{"formula": "acid-hydrolytic rupture of the Si–N linkage of Si(NH₂)₃-NH₂ (a molecular model of silicon nitride) by H₃O⁺ in aqueous media", "case": "microsolvated by 2 extra waters, 1 mol/L etchant, associative route", "xc": "LC-ωPBE-D3(BJ)/SMD//B3LYP-D4", "remark": "this method missed its lab check", "ΔG of the product complex vs. separated reactants (25 °C) [kJ/mol]": -156.0}
{"formula": "rupture of the Hf–O linkage of Hf(OSiH₃)₂(OH)–OSiH₃ (a molecular model of hafnium silicate) on reaction with HCl in water", "case": "reactants plus 3 explicit H2O, preformed etchant complex conc. 1 M, incoming group attaches to the metal first", "xc": "r²SCAN-D4/SMD//B3LYP-D4", "remark": "this method missed its lab check; includes the metal's uptake of water; the metal may hold too few waters; forms with a further bridge, which can be much lower, were left out", "ΔG of the product complex vs. separated reactants (25 °C) [kJ/mol]": -44.5}
{"formula": "the aqueous cleavage of the Ge-O bond of GeH2(GeH3)-OH (a cluster model of germanium) by F⁻", "case": "3 further explicit waters, etchant at 1 mol/L, associative path", "xc": "ωB97M-V/C-PCM//B3LYP-D4", "remark": "this method missed its lab check", "ΔG of the product complex vs. separated reactants (25 °C) [kJ/mol]": 93.5}
{"formula": "the aqueous cleavage of the Si-O bond of SiF3-OHf(OH)3 (a cluster model of a silicate of Hf) by H3PO4", "case": "3 further explicit waters, etchant at 1 mol/L, associative path", "xc": "PBE0-D3(BJ)/SMD//B3LYP-D4", "remark": "this method missed its lab check; includes the metal's uptake of water; the metal may hold too few waters; forms with a further bridge, which can be much lower, were left out", "ΔG of the product complex vs. separated reactants (25 °C) [kJ/mol]": -21.5}
{"formula": "the aqueous cleavage of the Ge-O bond of Ge(OH)-OGeOH (a cluster model of GeO) by HF", "case": "3 further explicit waters, etchant at 1 mol/L, associative path", "xc": "r²SCAN-D4/SMD//B3LYP-D4", "remark": "this method missed its lab check", "ΔG of the product complex vs. separated reactants (25 °C) [kJ/mol]": -29.6}
{"formula": "aqueous cleavage of the Si-B bond of SiF3-BH3⁻ (a cluster model of boron-doped silicon) by F⁻", "case": "microsolvated by 3 extra waters, 1 mol/L etchant, associative route", "xc": "PBE0-D3(BJ)/SMD//B3LYP-D4", "remark": "this method missed its lab check; continuum solvation is poor at so high a charge", "ΔG of the product complex vs. separated reactants (25 °C) [kJ/mol]": -52.0}
{"formula": "Si–C bond cleavage in the SiC or SiCO cluster model Si(CH₂SiH₃)F₂-CH₂SiH₃ by HF in aqueous solution", "case": "microsolvated by 3 extra waters, 1 mol/L etchant, associative route", "xc": "ωB97M-V/C-PCM//B3LYP-D4", "remark": "this method missed its lab check", "ΔG of the product complex vs. separated reactants (25 °C) [kJ/mol]": -53.0}
{"formula": "the aqueous cleavage of the Ge-O bond of GeH2(SiH3)-OH (a cluster model of SiGe) by HF", "case": "3 further explicit waters, etchant at 1 mol/L, associative path", "xc": "LC-ωPBE-D3(BJ)/SMD//B3LYP-D4", "remark": "this method missed its lab check", "ΔG of the product complex vs. separated reactants (25 °C) [kJ/mol]": 13.6}
{"formula": "H2O, assisted by H₃PO₄, cleaving the Si-Si bond of SiHF-Si in water on an edge of a ten-atom silicon cluster capped with H modelling a (100) surface", "case": "microsolvated by 3 extra waters, 1 mol/L etchant, associative route", "xc": "PBE0-D3(BJ)/SMD//B3LYP-D4", "remark": "this method missed its lab check", "ΔG of the product complex vs. separated reactants (25 °C) [kJ/mol]": -33.3}
{"formula": "Si–Ge bond cleavage in Si(GeH₃)(OH)₂-GeH₃ (a cluster model of SiGe) by HF₂⁻ in aqueous solution", "case": "microsolvated by 2 extra waters, 1 mol/L etchant, associative route", "xc": "LC-ωPBE-D3(BJ)/SMD//B3LYP-D4", "remark": "this method missed its lab check", "ΔG of the product complex vs. separated reactants (25 °C) [kJ/mol]": -85.5}
{"formula": "the aqueous cleavage of the Si-Ge bond of Si(OH)2F-GeH3 (a cluster model of SiGe) by HF2⁻", "case": "3 further explicit waters, etchant at 1 mol/L, associative path", "xc": "r²SCAN-D4/SMD//B3LYP-D4", "remark": "this method missed its lab check", "ΔG of the product complex vs. separated reactants (25 °C) [kJ/mol]": -107.5}
{"formula": "Si–Si bond-breaking reaction between OH⁻ and SiF₃-Si(SiH₃)₂GeH₃, a cluster model for SiGe, in water", "case": "microsolvated by 3 extra waters, 1 mol/L etchant, associative route", "xc": "PBE0-D3(BJ)/SMD//B3LYP-D4", "remark": "this method missed its lab check", "ΔG of the product complex vs. separated reactants (25 °C) [kJ/mol]": -137.9}
{"formula": "the aqueous oxidation of the Ge-Si bond of GeH2(SiH3)-SiH3 (a cluster model of SiGe) by HO2⁻", "case": "4 further explicit waters, etchant at 1 mol/L, multistep oxidation", "xc": "r²SCAN-D4/SMD//B3LYP-D4", "remark": "this method missed its lab check", "ΔG of the product complex vs. separated reactants (25 °C) [kJ/mol]": -407.0}
{"formula": "aqueous Si-O scission with the HF/H₃O⁺ pair as the etchant (SiF₃-OSiF₃ cluster for SiO₂)", "case": "associative reaction path, 1 M etchant as a preformed complex, 3 added explicit waters", "xc": "r²SCAN-D4/SMD//B3LYP-D4", "remark": "this method missed its lab check", "ΔG of the product complex vs. separated reactants (25 °C) [kJ/mol]": 25.3}
{"formula": "Si–O bond-breaking reaction of Si(OH)₃-OAl(OH)₂(H₂O) (a molecular model of aluminum silicate) with HF and H₃O⁺ acting together in water", "case": "associative reaction path, 1 M etchant as a preformed complex, 3 added explicit waters", "xc": "r²SCAN-D4/SMD//B3LYP-D4", "remark": "this method missed its lab check; includes the metal's uptake of water; the metal may hold too few waters; forms with a further bridge, which can be much lower, were left out", "ΔG of the product complex vs. separated reactants (25 °C) [kJ/mol]": -53.9}
{"formula": "the aqueous cleavage of the Si-Si bond of Si(SiH3)F2-SiH3 (a cluster model of silicon) by F⁻", "case": "2 further explicit waters, etchant at 1 mol/L, associative path", "xc": "LC-ωPBE-D3(BJ)/SMD//B3LYP-D4", "remark": "this method missed its lab check", "ΔG of the product complex vs. separated reactants (25 °C) [kJ/mol]": -127.0}